First-principles data

According to rev-vdW-DF2, Ga_B (site 1 of 3) in B3 Nb2 (C2/c) (site fraction 1/30) (remark: doubtful: it includes the strain energy of another functional's geometry) has a substitutional energy of 3.5 eV.

According to PBEsol, In_Hg (next to 1 S and 3 Se) in Hg3 S1 Se2 (Cm) (site fraction 1/18) has a substitutional energy of -0.5 eV.

At the HSE06 level, Sn_Al in Al2 Be1 N4 Si1 (I-42m) (site fraction 1/16) (remark: doubtful: it includes the strain energy of another functional's geometry) shows a substitutional energy of 6.6 eV.

According to OFR2, P_B in AlB₂ (aluminum diboride) (P6/mmm) (site fraction 1/48) (remark: doubtful) has a substitutional energy of 2.7 eV.

At the PBEsol level, Pd substituting for Co in Be4CoAl (F-43m) (1 in 8) shows a substitutional energy of 0.0 eV.

According to PET-OMat-S (machine-learned potential), Re_Cu in orthorhombic SrCuO₂ (site fraction 1/8) has a substitutional energy of 0.4 eV.

According to r2SCAN+rVV10, Nb_Ta in TaO₂ (tantalum dioxide) (I4₁/a) (site fraction 1/8) (remark: doubtful: it includes the strain energy of another functional's geometry) has a substitutional energy of 0.1 eV.

At the r2SCAN+SOC level, Br_P (next to 3 Hf and 3 Zr) in Hf1 P2 Sb2 Zr3 (P3m1) (site fraction 1/8) (remark: doubtful: it includes the strain energy of another functional's geometry) shows a substitutional energy of 2.8 eV.

According to r2SCAN+D3(BJ)+SOC, Te substituting for Se in Ga2SSe2 (Imm2) (1 in 18) (remark: doubtful: it includes the strain energy of another functional's geometry) has a substitutional energy of 0.7 eV.

At the PET-OMat-S (machine-learned potential) level, Cu substituting for Mn in TiMnRh2 (P4/mmm) (1 in 8) shows a substitutional energy of 0.1 eV.

At the MS-B86bl level, Al_Ga in Ga1 Mg1 Pd2 Sr1 (I-4m2) (site fraction 1/5) (remark: doubtful: it includes the strain energy of another functional's geometry) shows a substitutional energy of 0.0 eV.

According to r2SCAN+rVV10, Ni substituting for Mn in VCr2Mn (I4/mmm) (1 in 8) (remark: doubtful: the cells may be in different spin or electronic states, so their differences needn't come from the stated change) has a substitutional energy of -5.1 eV.

At the r2SCAN level, vanadium on the Al site in β1-Cu₃Al (Fm-3m) (site fraction 1/8) (remark: doubtful) shows a substitutional energy of 1.5 eV.

According to r2SCAN+SOC, Al_Ga in Ga1 Nb6 Ti1 (Amm2) (site fraction 1/4) (remark: doubtful: it includes the strain energy of another functional's geometry) has a substitutional energy of 0.1 eV.

At the AM05 level, Sn_Pd in B2 PdAl (site fraction 1/16) (remark: doubtful: it includes the strain energy of another functional's geometry) shows a substitutional energy of 2.9 eV.

According to GAM, Ca_Rb in La1 Mo2 O8 Rb1 (P4/nnc) (site fraction 1/4) has a substitutional energy of 0.3 eV.

At the PBEsol level, Ge substituting for Ni in ZrNi2Si2 (I4/mmm) (1 in 10) shows a substitutional energy of 2.0 eV.

At the r2SCAN level, Si_Ge in Ge1 Rh4 Ti1 Zn2 (P4/mmm) (site fraction 1/4) shows a substitutional energy of -0.7 eV.

At the vdW-DF2 level, Co_In (site 1 of 2) in indium antimonide-IV (Cmcm) (site fraction 1/12) (remark: doubtful: it includes the strain energy of another functional's geometry) shows a substitutional energy of 1.0 eV.

At the r2SCAN level, Al_Ga in Ga2 In1 Zr2 (P4/mbm) (site fraction 1/12) shows a substitutional energy of 0.3 eV.

According to PBEsol, Ca_Ta in L12 TaCo₃ (site fraction 1/8) has a substitutional energy of 3.7 eV.

According to HSE06, Bi_In in chalcopyrite copper indium diselenide (I-42d) (site fraction 1/8) (remark: doubtful: it includes the strain energy of another functional's geometry) has a substitutional energy of 1.7 eV.

According to MACE-MPA-0 (machine-learned potential), Ti_Ta in CuTa₂O₆ (copper(II) tantalate) (Imm2) (site fraction 1/8) has a substitutional energy of 1.4 eV.

According to LDA, Si_P (site 4 of 4) in B3 P2 Sb1 (P3m1) (site fraction 1/16) (remark: doubtful: it includes the strain energy of another functional's geometry) has a substitutional energy of 0.8 eV.

According to AM05, F_O (3-fold site) in Cu2 O3 Sr1 (Cmmm) (site fraction 1/18) (remark: doubtful: it includes the strain energy of another functional's geometry) has a substitutional energy of -1.1 eV.

At the HSE06 level, Zn_In in Hf10 In3 Sb3 (P-62m) (site fraction 1/6) shows a substitutional energy of 0.1 eV.

According to PBEsol, vanadium on the Cr site in Cr1 W3 (Fm-3m) (site fraction 1/8) (remark: doubtful) has a substitutional energy of -0.7 eV.

According to HSE06, Li_Ga in C1 Ga2 Mo2 (P6₃/mmc) (site fraction 1/16) has a substitutional energy of 1.2 eV.

According to rVV10, Te substituting for S (site 1 of 2) in SnPt3S4Se4 (P-3m1) (1 in 16) has a substitutional energy of 0.3 eV.

At the r2SCAN+D3(BJ)-ATM level, Rh_Mg in spinel magnesium orthosilicate (site fraction 1/8) shows a substitutional energy of 6.0 eV.

According to optPBE-vdW, W_Cu in As1 Cu3 S4 (P-43m) (site fraction 1/12) (remark: doubtful: it includes the strain energy of another functional's geometry) has a substitutional energy of -0.4 eV.

At the r2SCAN+SOC level, N substituting for C (site 2 of 2) in TiMoC (R3m) (1 in 8) shows a substitutional energy of -1.3 eV.